With PET-OMAD-S (machine-learned potential), we obtain for Sr₄S₃O (space group Pm3̄m) (remark: doubtful: the cell and its end members may not have kept one structure) an enthalpy of mixing ΔH_mix from the Fm3̄m end members SrO and SrS of 156.3 meV/atom.

With LAK, we obtain for Sr2SO (space group P4/mmm) (remark: doubtful: it includes the strain energy of another functional's geometry) an enthalpy of mixing ΔH_mix from the Fm3̄m end members SrO and SrS of 251.4 meV/atom.